Computed values

formula & symmetry & system & functional & remark & result \\
\hline
amorphous 2:1:2 indium-gallium-zinc oxide & - & O atom (neighbours Ga at 1.79 Å (which has 3 O), Zn at 1.91 Å (4 O), In at 2.15 Å (5 O); 2.91 Å from the defect) at an O vacancy with one H 3.8 Å away (charge 0; as H on metal; the missing O was bonded to 2 In and 1 Zn; the metals nearest to the vacant site are Zn at 1.6 Å, Ga at 1.8 Å, Zn at 2.2 Å, Zn at 3.1 Å and In at 3.1 Å) & LAK on r2SCAN geometries & not checked against measurements; a learned potential made the glass; this form is never the stable one in HSE06 & isotropic ¹⁷O hyperfine constant a$_{iso}$ -46.0 MHz; ¹⁷O HFC tensor principal value of least magnitude -32.9 MHz; ¹⁷O hyperfine principal value (intermediate in magnitude) -33.3 MHz; principal value of A(¹⁷O) with the largest magnitude -71.8 MHz \\
distorted cubic TaN(100) without adsorbates & - & surface Ta atom (bonded to 5 N, and to C of the adsorbate; 0.6 Å below the adsorbate-free surface's top heavy atom; one of 2 alike) beside reacted CF2 (split into C (on N and Ta) and 2 × F (on Ta)), surface coverage 0.65 nm⁻² & r2SCAN+rVV10 & the thin slab distorts; the surface is metastable, as it has a lower form; other products may be lower & minimum bond distance r$_{min}$(Ta–N) 2.05 angstrom; longest Ta–N bond length 2.30 angstrom; Ta–C bond length to the adsorbate 2.35 angstrom \\
NiAl & Pm-3m & in compression along [100], other stresses relaxed & r2SCAN meta-GGA & past the first instability in r2SCAN & lowest vibrational frequency of a small supercell strained 10% in compression (rigid translations removed, imaginary shown as negative) -0.74 THz \\
hydrogen interstitial defect in a-In-Ga-O, In/Ga = 2/1 & - & structure 2, 180 atoms per cell, E$_{F}$ = E$_{C}$, μ = ½E(H$_{2}$) & HISS & a learned potential made the glass; the activation energy is too high, to judge by measurements & combined formation (lowest) and long-range migration energy, E$_{f}$ + E$_{b}$, in the +1 charge state 0.50 eV \\
2H-AlN & - & complex of S on the N site and Hf on the Al site, charge +1, spin 1/2, about Cs symmetry, nucleus: Al with 4 N at 1.86 to 1.96 Å, 2.83 Å from the atom with the most spin & HSE06 hybrid DFT & - & ²⁷Al quadrupolar coupling constant -5.53 MHz; asymmetry parameter of the electric-field-gradient (EFG) tensor 0.86; atomic spin population (Voronoi partitioning) 0.018 electrons; spin-up minus spin-down s occupation in the atom's PAW sphere 0.002 electrons; PAW-sphere p spin population of the atom -0.001 electrons; d contribution to the site's PAW-sphere spin magnetisation 0.006 electrons \\
missing O atom with S added, near the boundary of amorphous HfO$_{2}$ on amorphous In$_{2}$O$_{3}$ & - & 6.5 Å from interface 1 on the amorphous In$_{2}$O$_{3}$ side & HSE06 hybrid DFT & one site in one model; this method missed its lab check & isotropic part of the 33S hyperfine tensor at the atom with the largest spin, charge state +3 19.5 MHz \\
Rh-Al compound RhAl & Pm$\bar{3}$m, #221 & Ag on the Al site & r2SCAN meta-GGA & - & QTAIM atomic charge q(Ag) -0.11 e; Ag magnetic moment 0 μB; relaxation volume ΔV$_{rel}$ 4.6 Å3; minimum Ag-Rh distance 2.67 angstrom; minimum Ag-Al distance 2.95 angstrom \\
GaSb(110) clean surface & - & neutral S atom on Sb's site, slab model with a 1.58 nm² lateral cell & HSE06-D3(BJ)//r2SCAN+rVV10 & r2SCAN+rVV10 missed its lab check; may include the trapping of the dopant's carrier & E$_{seg}$ (layer 6 → top layer), negative if favorable -1.09 eV; segregation energy from the sixth atomic layer to the second atomic layer, negative if favourable -0.48 eV; E$_{seg}$, 6th → 4th layer (negative if favorable) -0.18 eV \\
hydroxylated β-Ga$_{2}$O$_{3}$(010) (5.8 terminal OH/nm², 5.8 bridging OH/nm²) & - & O atom (in C2H6GaO; bonded to C and Ga, and to Ga of the surface; accepting an H bond from O) of the adsorbed product of the step O-GaMe2* + N2O → O-GaMe(OMe)* + N2 (earlier: GaMe3 binds at O-H and loses Me as CH4), surface coverage 0.73 nm⁻² & r2SCAN on r2SCAN+rVV10 geometries & the product may have lower forms & ground-state QTAIM charge of O -1.22 e; q$_{Bader}$(O) with the core hole (hole charge included) -0.74 e; core-hole-induced increase in the adsorbate's Bader electron count (overestimates CT) 0.24 \\
amorphous Ga-Zn-O with Ga:Zn = 1:1 & - & O atom (bonded to 1 Ga and 2 Zn; 3.44 Å from the defect) at interstitial H (charge -1; as H on metal; nearest metals Zn at 1.6 Å, Zn at 1.6 Å, Ga at 2.7 Å, Ga at 3.0 Å and Ga at 3.4 Å) & r2SCAN meta-GGA & such values missed their lab check; a learned potential made the glass; usually not the lowest form at this charge; includes a lasting rearrangement of the glass & ¹⁷O NMR quadrupolar coupling parameter C_Q 5.27 MHz; EFG tensor asymmetry 0.52 \\
*H$_{2}$O + *Cl → *HCl + *OH on NiSi(010) (Ni/Si-terminated, cell axes b < a < c) & - & - & r2SCAN+rVV10//rev-vdW-DF2 & not checked against measurements & surface reaction energy ΔE, each adsorbate in its own cell 0.60 eV \\
alpha-Al$_{2}$O$_{3}$ & - & complex of interstitial H and Hf on the Al site, net charge -2 e & r2SCAN meta-GGA & such values missed their lab check, which had only other elements & initial-state Al 2p BE shift vs. pristine bulk (one atom, 1.8 Å from defect center) -0.93 eV; initial-state Al 2p BE shift vs. pristine bulk (one atom, 2.2 Å from defect center) -0.63 eV; initial-state Al 2p BE shift vs. pristine bulk (one atom, 2.3 Å from defect center) -2.04 eV; initial-state Al 2p BE shift vs. pristine bulk (one atom, 2.8 Å from defect center) -0.53 eV; initial-state Al 2p BE shift vs. pristine bulk (one atom, 3.2 Å from defect center) -0.55 eV \\